Al1 Ga1 O8 Sb2 (P2) (biaxially strained by +1% in the (001) plane, cell otherwise fixed) was studied in DFT-r2SCAN, where its ε(0) equals 12.0.
Within rigid-ion Morse (force field), Cr2 Mn1 O6 Sn1 (R3) is found to have an average volume per atom of 10.9 A^3/atom.
Pb2 S1 Se2 Sn2 Te1 (Pmm2) was studied in DFT-PBEsol, where its average volume per atom equals 27.9 A^3/atom.
Within MACE-MPA-0+D3(BJ) (machine-learned potential), Cs2CuAuO4 (Amm2) (remark: doubtful: it relaxed to a cell whose proportions differ from the given one's by over 8%) is found to have a wavenumber of the lowest-lying optical phonon at the Brillouin zone centre (negative if imaginary) of 46.68 cm⁻¹.
Within DFT-r2SCAN, PbCl2F (I4/mmm) is found to have a harmonic average of the effective mass of holes over crystal directions of 0.553 m0.
Al1 Pd1 Y4 Zn2 (R-3m) was studied in BEEF-vdW (remark: doubtful: it includes the strain energy of another functional's geometry), where its formation energy per atom equals -0.52 eV/atom.
InGa2Al3As4Sb2 (Cm) (+1.5% uniaxial strain along [100]) was studied in DFT-r2SCAN, where its wavenumber of the lowest-lying optical phonon at the Brillouin zone centre (negative if imaginary) equals 46.42 cm⁻¹.
Within SG4, ordered Ga0.2Al0.8N (Imm2) is found to have a theoretical energy band gap of 2.97 eV.
Within DFT-HSE06, Fe4 Hf1 Pd1 (F-43m) is found to have a theoretical energy band gap of 0.00 eV.
Within DFT-r2SCAN, Sc2Si3Ge (R-3m) is found to have a ρ0 × λ (∥ c) of 10.13 10⁻¹⁶ Ω m².
TiVMo2N2 (Imm2) was studied in r²SCAN+SOC, where its density of states within about 0.2 eV of the Fermi energy equals 0.493 states/eV per atom.
Within MACE-MPA-0 (machine-learned potential), Ge2 O6 Sn1 (Ima2) is found to have an average volume per atom of 15.3 A^3/atom.
Al1 Ga2 In1 Sb4 (Amm2) was studied in r²SCAN+D4, where its harmonic average of the effective mass of holes over crystal directions equals 0.077 m0.
Si1 Zn4 (I-42m) (constrained to the Au4Si lattice) was studied in DFT-HSE06, where its wavenumber of the lowest-lying optical phonon at the Brillouin zone centre (negative if imaginary) equals -31.07 cm⁻¹.
Within DFT-r2SCAN, Ni2 P2 Sc1 (I4/mmm) is found to have a theoretical energy band gap of 0.00 eV.
Within DFT-HSE06, ScAuC2 (Amm2) (on the lattice of ScNiC2) is found to have a density of states within about 0.2 eV of the Fermi energy of 0.175 states/eV per atom and an average Fermi velocity of 5.698 10⁵ m/s.
Ag2 Ca3 Ga1 (P4/mmm) was studied in DFT-PBEsol, where its formation energy per atom equals -0.35 eV/atom.
Ra2AsI (R-3m) (-2% uniaxial strain along [11-20]) was studied in DFT-r2SCAN, where its wavenumber of the lowest-lying optical phonon at the Brillouin zone centre (negative if imaginary) equals 49.15 cm⁻¹, its average electronic part of the relative permittivity equals 5.327 and its n_avg (long-wavelength limit, mean over directions) equals 2.308.
Within r²SCAN+rVV10, Br2 Cd1 F1 Tl1 (P2_1/m) (biaxially strained by +1% in the (001) plane, cell otherwise fixed) (remark: without LO-TO splitting) is found to have a highest phonon wavenumber at q = 0 (without LO–TO splitting) of 329 cm⁻¹.
Hg1 Pb5 Te6 (C2/m) was studied in GFN1-xTB (tight binding), where its compression modulus equals 89 GPa.
RbKLiTiOF5 (Imm2) was studied in PBEsol+DMFT, where its theoretical energy band gap equals 4.73 eV.
Pb1 Se1 Sn4 Te4 (I4/mmm) was studied in HLE17, where its harmonic average of the effective mass of holes over crystal directions equals 0.098 m0.
P1 Ru2 Si1 (P4/mmm) was studied in PBEsol+DMFT, where its largest screened d-shell local moment in the paramagnetic phase equals 0.070 μB, its largest instantaneous d-shell moment m_inst equals 1.456 μB and its ratio of the quasiparticle effective mass to the band mass equals 1.095.
Within rVV10, S5 Se3 Sn3 V1 (Pm) is found to have a compression modulus of 31 GPa.
La1 Rh1 Te1 (F-43m) was studied in PET-OMAD-S (machine-learned potential), where its compression modulus equals 100 GPa.
Within PET-OMAD-S (machine-learned potential), Cd1 Se1 Te2 Zn2 (I-4m2) is found to have a Voigt–Reuss–Hill shear modulus of 20.78 GPa, a Hill-averaged Young's modulus of 54.61 GPa, an elastic modulus C11 of 80.75 GPa, an elastic modulus C12 of 24.59 GPa, an elastic modulus C13 of 40.43 GPa and an elastic modulus C33 of 67.50 GPa.
Within PET-MAD-S 1.6 (machine-learned potential), Cs1 Rh1 S2 (R-3m) is found to have a compression modulus of 70 GPa.
Au1 Ni2 (I4/mmm) was studied in DFT-r2SCAN, where its wavenumber of the lowest-lying optical phonon at the Brillouin zone centre (negative if imaginary) equals 116.3 cm⁻¹.
Within mBEEF, Ba2 Lu4 O9 Sr1 (R3) is found to have an average volume per atom of 16.0 A^3/atom.
Ba1 Bi2 Ca1 Mg4 Sb2 (Cm) was studied in DFT-PBEsol (remark: doubtful), where its ε(0) equals 18.9.
PdPtBr6 (R-3) was studied in DFT-PBEsol (remark: without LO-TO splitting), where its highest phonon wavenumber at q = 0 (without LO–TO splitting) equals 208 cm⁻¹.
Within HSE06+BSE, Ca1 Cl1 O1 (C2/m) is found to have an EB of the lowest-lying direct exciton of 3.233 eV and an E_opt (first bright exciton) of 4.706 eV.